Formula	Space group	System	Method	Remark	Result
4H-SiC(000-1) surface with each topmost C atom terminated by one H atom	-	etch step (*Si)3CH + CF3(g) → (*Si)3C• + CHF3(g) (CF3• taking H), A$_{cell}$ = 0.98 nm²	r2SCAN+rVV10	this method missed its lab check on barriers; on the hexagonally stacked one of this polytype's two terraces; semilocal DFT tends to lower or remove radicals' barriers	activation energy from the adsorbed state 0.14 eV; ΔE‡ measured from the separated reactants -0.05 eV; reverse barrier height measured from the adsorbed product state 0.49 eV; overall barrier height (greatest energy of any state above any preceding one, desorption steps included) 0.29 eV
an adlayer of atomic F on Al-terminated NiAl(100)	-	1.0 nm² cell	r2SCAN+rVV10//rev-vdW-DF2	not checked against measurements; the surface itself rearranges	mean formation energy per adsorbate at 14.1 per nm², against F$_2$(g) -4.89 eV
pristine (111) facet of Ir	-	ordered monolayer of the phosphonic acid C6H7O3P (R-PO(OH)2 → RPO3* + H2, R = phenyl), 2-molecule cell, 3.93 molecules/nm²	rev-vdW-DF2	-	average number of molecule–surface bonds 3 per molecule; mean bonding distance between oxygen in the molecule and iridium in the surface 2.07 Å
amorphous InGaZnO$_4$ cooled from the melt at 270 K/ps	-	Zn atom (bonded to 4 O and 1 H; to 4 O without the defect; 2.21 Å from the defect) at an O vacancy holding one H (charge -1; as H on metal; the missing O was bonded to 1 In, 1 Ga and 2 Zn; nearest metals Ga at 1.7 Å, Zn at 1.9 Å, In at 2.1 Å, Zn at 2.2 Å and Zn at 3.4 Å)	r2SCAN	such values missed their lab check; a learned potential made the glass; metals trap two of the electrons, and in HSE06 such forms are almost never as stable as charge +1	⁶⁷Zn quadrupole coupling constant (C_Q) 20.0 MHz; EFG asymmetry parameter η 0.23
SiO$_2$(101) (α-cristobalite, 4.9 single silanols/nm²)	-	band of the antisymmetric C-H stretch of CH2 bonded to two C (one mode per cell) at the reacting site before the step O-Ru(EtCp)* + N2H4 → O-Ru(NHNH2)* + EtCpH (earlier: Ru(EtCp)(dmpd) binds at O-H and loses dmpd as Hdmpd; dmpd = 2,4-dimethylpentadienyl), 1.6 nm² per periodic cell	r2SCAN+rVV10	-	d$_{avg}$ of the bonds involved in the stretching mode 1.097 Å; Cartesian interatomic force constant along the bond 28.8 eV/Å²
the aqueous cleavage of the Si-O bond of Si(CH3)(OH)2-OSiH3 (a cluster model of a low-k organosilicate) by F⁻	-	2 further explicit waters, etchant at 1 mol/L, associative path	DLPNO-CCSD(T)/CBS//B3LYP-D4 plus ωB97M-V/SMD solvation	this method missed its lab check; the change with temperature is unreliable	log10 of the reaction rate per bond in 1/s from the Eyring equation at 80 °C with 1 M etchant 4.2
amorphous In-Ga oxide (In:Ga = 1:2)	-	Ga atom (bonded to 5 O; 3.34 Å from the defect) at an O vacancy holding one H (charge -1; as H on metal; the missing O was bonded to 2 In and 1 Ga; nearest metals Ga at 1.6 Å, In at 2.4 Å, In at 2.5 Å, Ga at 3.2 Å and Ga at 3.4 Å)	HSE06 on r2SCAN geometries	such values missed their lab check; a learned potential made the glass; metals trap two of the electrons, and in HSE06 such forms are almost never as stable as charge +1; includes a lasting rearrangement of the glass	gallium-71 quadrupolar coupling C_Q 20.7 MHz
Ru(0001), with a quarter layer of O in hcp hollows (2×2)	-	band of the symmetric C-H stretch of CH3 bonded to Si (3 modes per cell) at the reacting site after the step SiMe3(NMe2) → SiMe3* + NMe2*, 1.0 nm² cell	r2SCAN+rVV10	not checked against measurements; the product may have lower forms	absolute IR intensity A per cell (E-field perpendicular to the surface) 4.3 km/mol
gaseous GeCl2(NH3)	-	name: amminedichlorogermanium	binary-encounter-Bethe (BEB) theory on G0W0 levels//ωB97X-D3(BJ)	this method missed its lab check	total electron ionization (EI) cross-section maximum 14.5 Å²
amorphous Ga-Zn-O with Ga:Zn = 5:1	-	Ga atom (bonded to 4 O; to 5 O without the defect; 3.76 Å from the defect) at an O vacancy holding two H (charge 0; as two H on metals; the missing O was bonded to 3 Ga; nearest metals Ga at 1.7 Å, Ga at 1.9 Å, Ga at 2.0 Å, Ga at 3.2 Å and Zn at 3.2 Å)	HSE06 on r2SCAN geometries	such values missed their lab check; a learned potential made the glass; includes a lasting rearrangement of the glass	gallium-71 quadrupolar coupling C_Q 13.8 MHz
rhombohedral LaAlO$_3$	R-3c, rhombohedral	Ag interstitial defect (Ag$_\text{i}$)	r2SCAN with HSE06 band edges	a further charge may be stable; a lower state may be missing	most positive stable charge state 3 e
monoclinic HfO$_2$(-111) hydroxylated to 2.3 bridged and 2.3 terminal OH groups/nm²	-	O atom (in C5CrO5; bonded to C; O-C 1.14 Å; one of 2 alike) of the adsorbed product of the step Cr(CO)6 → Cr(CO)5* + CO, adsorbate coverage of 0.76 per nm²	HSE06 ΔSCF on r2SCAN+rVV10 geometries	not checked against measurements; the product may have lower forms; less sure, as electrons probably drifted into a level that the hole pulls down	E$_B$(O 1s) − E$_B$(O 1s, O bonded to C in Cr(CO)$_6$ gas) -0.96 eV